DFT results

When H interstitial in an amorphous Ga-Zn mixed oxide (Ga:Zn = 2:1 by moles of metal) (168-atom model no. 8) is calculated with HISS + transition-state theory with r²SCAN prefactors (remark: a learned potential made the glass; the activation energy is too high, to judge by measurements), the Arrhenius E_a of defect diffusivity D, charge +1, 100–400 °C is 1.45 eV and the base-10 logarithm of the diffusivity prefactor D_0 in cm²/s in the +1 charge state, 100–400 °C is -0.9.
We ran PBEsol ΔSCF on HSE06 geometries on an O atom (bonded to 1 H at 0.96 Å and 3 Zr at 2.21 to 2.40 Å; bonded to the added H; 0.5 Å into the amorphous ZrO2 from the interface) at interstitial H (charge +1; at the interface) in a stack of a-ZrO₂ on a-Al₂O₃ (remark: atoms' shifts narrowly missed their lab check; one small model of the interface) and found that its O 1s chemical shift relative to the same atom in the absence of the defect is 2.43 eV, its O 1s core-level shift in the initial-state approximation, with respect to the same atom in the absence of the defect is 1.61 eV and its final-state contribution to the O 1s core-level shift relative to the same atom without the defect is 0.82 eV.
When the reaction CH3N* → CH2N* + H* on Al-terminated RuAl(100) is calculated with harmonic transition-state theory on optB88-vdW//rev-vdW-DF2 (remark: the same calculation in rev-vdW-DF2 missed its lab check on barriers), the decadic logarithm of the forward rate coefficient in s⁻¹ at 200 °C is 8.6, the decadic logarithm of the forward rate coefficient in s⁻¹ at 300 °C is 9.3, the decadic logarithm of the forward rate coefficient in s⁻¹ at 400 °C is 9.8 and the log₁₀(k_−1/s⁻¹), reverse step, per site with θ = 1 for each reacting adsorbate, T = 300 °C is 9.9.
We ran ωB97M-V/SMD//B3LYP-D4 on the aqueous cleavage of the Si-H bond of Si(NH2)3-H (a cluster model of hydrogen-rich nitride or polysilazane) by water (extra explicit H2O: 3, medium: pure water, mechanism: associative) (remark: this method missed its lab check) and found that its G_rel of the reactant complex (RC) at 25 °C, with the infinitely separated reactants set to zero is 14.7 kJ mol⁻¹, its free energy of TS1 (Si–O formation with H transfer) relative to the isolated reactants at 25 °C is 71.5 kJ mol⁻¹, its Gibbs free energy of the first intermediate (adduct) relative to the separated reactants at 25 °C is -11.2 kJ mol⁻¹, its Gibbs energy at 25 °C of the 2nd TS (Si–O bond formation, 2 hydrogen transfers) minus that of the separated reactants is 59.4 kJ mol⁻¹, its free energy of intermediate 2 (an adduct) with respect to the isolated reactants at 25 °C is -18.9 kJ mol⁻¹ and its free energy of the third transition state (Si-H bond breaking) with respect to the isolated reactants at 25 °C is 50.7 kJ mol⁻¹.
When Ga on Hf's site in HfZrO4 (space group Pc) (net spin 2 μB at charge +1 and 1 μB at charge 0, in a metastable form at charge 0) is calculated with DD-r²SCAN (remark: the same atoms are lower as another defect), the ΔQ (+1/0) is 3.42 amu^½ Å and the largest atom displacement on changing charge state, +1/0 is 0.24 Å.
When the gas-phase reaction BMe2(NHEt) → BHMe2 + HN=CHMe is calculated with ωB97M(2)//PBE0-D3(BJ) (remark: not checked against measurements), the ΔrH(298 K) is 227.1 kJ mol⁻¹.
When a surface W atom (bonded to 10 W, and to Ga and C of the adsorbate; 0.1 Å above the adsorbate-free surface's top heavy atom) beside reacted GaEt3 (split into C4H10Ga (on W) and C2H5 (on W)) on uncovered (110) face of tungsten (adsorbed at an areal density of 0.88/nm²) is calculated with RPBE ΔSCF on r²SCAN+rVV10 geometries (remark: its lab check passed, but had no case like this; other products may be lower), the BE(W 4f7/2) relative to the Fermi edge with single-line experimental calibration is 31.34 eV and the W 4f7/2 BE shift from the substrate signal is -0.05 eV.
When the surface reaction Rh(CH₂CHCH₂)₂_ads → Rh(CH₂CHCH₂)(CH₂CHCH)_ads + H_ads on RhAl(110), Al/Rh termination is calculated with harmonic transition-state theory on rev-vdW-DF2 (remark: this method missed its lab check on barriers), the decadic logarithm of the forward rate coefficient in s⁻¹ at 200 °C is 9.4, the decadic logarithm of the forward rate coefficient in s⁻¹ at 300 °C is 10.1, the decadic logarithm of the forward rate coefficient in s⁻¹ at 400 °C is 10.6 and the log₁₀(k_−1/s⁻¹), reverse step, per site with θ = 1 for each reacting adsorbate, T = 300 °C is 4.7.
We ran r²SCAN+rVV10 on wurtzite Al₀.₆₇Sc₀.₃₃N with 8.33% B on the cation sublattice ((0001) film, equibiaxial strain +2%, one SQS realization, cell contents Al₂₈Sc₁₆B₄N₄₈) and found that its average volume per cation is 22.71 Å^3, its unit-cell c/a ratio is 1.446, its ū (cell-averaged internal parameter) is 0.4142 and its (σ_xx + σ_yy)/2 with z along the plane normal, tensile positive is 5.4 GPa.
When an O atom (bonded to 1 Zn at 1.93 Å and 3 In at 2.15 to 2.21 Å; 2.5 Å from the defect's centre; 3.1 Å into the amorphous InGaZnO4 from the interface) at an O vacancy with added NH (charge 0; 1.2 Å into the amorphous InGaZnO4 from the interface) in a stack of amorphous Al2O3 on amorphous InGaZnO4 is calculated with PBEsol ΔSCF on HSE06 geometries (remark: atoms' shifts narrowly missed their lab check; one small model of the interface), the O 1s binding energy shift relative to the average inside the defect-free amorphous InGaZnO₄ is -0.30 eV, the initial-state component of the O 1s binding-energy shift, referenced to the average peak position inside the pristine a-InGaZnO₄ is -0.31 eV and the final-state relaxation component of the oxygen 1s photoemission shift from the average line inside the amorphous InGaZnO₄ before the defect is introduced is 0.01 eV.
When isolated B adatom on an unsupported hBN monolayer is calculated with rev-vdW-DF2 (remark: not checked against measurements), the binding energy of the free neutral atom to the sheet (positive if bound) is 0.68 eV.
We ran scalar-relativistic r²SCAN on an isolated neutral Rb–Zr atom pair (Zr → Rb (at rest), vs. E_lab, classical scattering on the repulsive part of V(r), lowest state found) (remark: not checked against measurements) and found that its S_n(E = 207 eV) is 527 eV Å², its S_n(E = 620 eV) is 962 eV Å², its S_n(E = 2067 eV) is 1660 eV Å² and its S_n(E = 6202 eV) is 2600 eV Å².
We ran r²SCAN+rVV10 on a short-circuited TiC(001)/KNbO₃(001)/TiC(001) heterostructure with KNbO₃ in the tetragonal P4mm phase (17 cation planes thick, ending in KO, rock-salt TiC strained to fit the film, abrupt single-domain model, at the interface that the polarization points toward) (remark: not checked against measurements; the electrode is strained by up to 8.1%) and found that its number of contacts from film K to electrode C, normalized by interface area is 25.4 per nm², its minimum K(film)–C(electrode) interatomic distance d_min is 3.30 Å and its mean interfacial bond length between film K and electrode C is 3.30 Å.
When the initial uptake of bis(ethylbenzene)molybdenum after the inhibitor trimethoxy(propyl)silane (100 Pa; a full layer wherever it stays) on bare TiN(100) versus amorphous SiO₂ with 4.1 OH per nm² (p_precursor = 10 Pa) is calculated with transition-state theory on optB88-vdW//r²SCAN+rVV10 (no better than guessing on published processes) (remark: r2SCAN+rVV10 missed its lab check on sticking probabilities; first steps on ideal surfaces, not a film's selectivity; one patch of a glass that a learned potential made; the limits are for a further step that takes 1 s or no time; the slab has a lower form; this approach missed its lab check on selectivity; uptake on SiO2 is rough; uptake on TiN(100) may be too high), the lower limit of log10 of the uptake rate on TiN(100) over that on SiO₂ at 150 °C is -16.8 and the log10(r_TiN(100)/r_SiO₂) upper bound (150 °C) is -13.6.
We ran r2SCAN meta-GGA on Cu interstitial migration in monoclinic HfO₂ (space group P2₁/c) (path: the lowest for long-range travel, charge +2) (remark: a rival form or path lies close; the supercell may bias an open shell's anisotropy; not checked against measurements) and found that its diffusion barrier at -1.5% volume change under isotropic (hydrostatic) strain is 3.265 eV, its diffusion barrier at +1.5% volume change under isotropic (hydrostatic) strain is 3.032 eV, its migration energy at -2% biaxial strain in the (001) plane is 3.188 eV, its migration energy at -1% strain under uniaxial stress along [100] is 3.108 eV and its migration energy at +1% strain under uniaxial stress along [100] is 3.189 eV.
When gaseous Rh(NO) (name: nitrosylrhodium) is calculated with B2GP-PLYP-D3(BJ)//ωB97X-D3(BJ) (remark: not checked against measurements; spin-contaminated), the EA (adiabatic) is 0.42 eV and the anion VDE is 0.60 eV.
When a Zn atom (bonded to 4 O; 3.73 Å from the defect) at an O vacancy holding one H (charge +1; as H on metal; the missing O was bonded to 1 In and 3 Zn; nearest metals Zn at 1.9 Å, Zn at 1.9 Å, Zn at 2.5 Å, In at 2.7 Å and In at 3.3 Å) in a-InZnO (In:Zn = 1:3) is calculated with HSE06 on r²SCAN geometries (remark: such values missed their lab check; a learned potential made the glass; the structure isn't a minimum in HSE06), the C_Q (e²qQ/h) of ⁶⁷Zn is 15.0 MHz.
We ran r²SCAN+rVV10 on a C atom (in C5H7O2; bonded to O and 2 C; one of 2 alike) of reacted acetylacetone (enol) (split into C5H7O2 (on Zr) and H (on O)) on hydroxylated monoclinic ZrO₂(-111) surface (4.5 bridging OH/nm²) (adsorbed at an areal density of 0.75/nm²) (remark: other products may be lower) and found that its C–O bond length is 1.27 Å, its smallest bond length d(C–C) is 1.40 Å, its longest C–C bond is 1.50 Å and its height along the surface normal, measured from the adsorbate-free slab's topmost heavy atom is 2.0 Å.
We ran transition-state theory on rev-vdW-DF2//r²SCAN+rVV10 on the etch step (*O)3Si(OSi(CH3)3) + HCl(g) → (*O)2SiCl(OSi(CH3)3) + *OH (HCl breaking the Si-O back bond) on trimethylsilylated amorphous SiO₂ (2.1 OSi(CH3)3 nm⁻², 2.1 OH nm⁻²) (Si site with initial Si-O bond lengths of 1.59, 1.61, 1.65 and 1.65 Å, cleavage of the 1.65 Å bond, 1.45 nm² surface cell) (remark: r2SCAN+rVV10 missed its lab check on barriers; one patch of a glass that a learned potential made; one site of one small amorphous model) and found that its common logarithm of the rate in s⁻¹ per empty site for crossing the barrier from the gas at 1 Torr and 25 °C is -18.1, its common logarithm of the rate in s⁻¹ per empty site for crossing the barrier from the gas at 1 Torr and 250 °C is -9.3, its common logarithm of the rate in s⁻¹ per empty site for crossing the barrier from the gas at 1 Torr and 600 °C is -4.5, its log10 k (k in s⁻¹, reaction from the adsorbed state, 25 °C) is -13.9, its log10 k (k in s⁻¹, reaction from the adsorbed state, 250 °C) is -2.8 and its log10 k (k in s⁻¹, reaction from the adsorbed state, 600 °C) is 3.1.
We ran scalar-relativistic r²SCAN on an isolated neutral Mn–Ni atom pair (lowest electronic state found, relative to the separated-atom limit) (remark: not checked against measurements) and found that its energy relative to the separated atoms at R = 0.6 Å is 582.0 eV, its energy relative to the separated atoms at R = 0.7 Å is 320.0 eV, its energy relative to the separated atoms at R = 0.8 Å is 185.6 eV, its energy relative to the separated atoms at R = 0.9 Å is 109.8 eV, its energy relative to the separated atoms at R = 1 Å is 64.96 eV and its energy relative to the separated atoms at R = 1.1 Å is 38.66 eV.
We ran LAK on r²SCAN geometries on a Zn atom (bonded to 4 O; 2.96 Å from the defect) at an O vacancy (charge +2; the missing O was bonded to 2 In and 2 Zn; nearest metals Zn at 2.3 Å, In at 2.4 Å, Zn at 2.5 Å, In at 2.6 Å and Zn at 3.0 Å) in amorphous In-Ga-Zn oxide (In:Ga:Zn = 5:1:6) (remark: such values missed their lab check; a learned potential made the glass) and found that its C_Q (e²qQ/h) of ⁶⁷Zn is 18.5 MHz.
We ran r²SCAN+rVV10 with HSE06 band edges on Na in an interstitial position in GaSb (using elemental reference phases for the atomic chemical potentials) (remark: an unsure finite-size correction; a lower state may be missing; not checked against measurements) and found that its E_form (E_F at midgap) is 0.04 eV and its equilibrium charge state for a mid-gap Fermi level is 1 e.
We ran r²SCAN + Boltzmann transport with a constant mean free path on In (space group I4/mmm) (r2SCAN structure) (remark: not checked against measurements) and found that its transverse ordinary magnetoresistance Δρ/ρ_0 (three-axis mean, B × mean free path = 100 T·nm) is 0.79 %, its transverse ordinary magnetoresistance Δρ/ρ_0 (three-axis mean, B × mean free path = 1000 T·nm) is 18 %, its orbital Δρ_∥/ρ_0 averaged over three axes at Bℓ = 100 T·nm is 0.31 % and its orbital Δρ_∥/ρ_0 averaged over three axes at Bℓ = 1000 T·nm is 6.8 %.
We ran r2SCAN meta-GGA on interstitial P in alpha-Al2O3 (space group R-3c) (in the lowest form on its migration path) (remark: a rival form or path lies close; not checked against measurements) and found that its lowest principal elastic dipole moment at charge -1 and E_F = E_v (positive sign: defect expands the lattice) is 15.9 eV, its P_2 (principal elastic dipole components ordered P_1 ≤ P_2 ≤ P_3, positive = expansive), q = -1, E_F = E_VBM is 46.5 eV and its largest principal value of the elastic dipole tensor in charge state -1 with the Fermi level at the VBM (positive for lattice expansion) is 55.1 eV.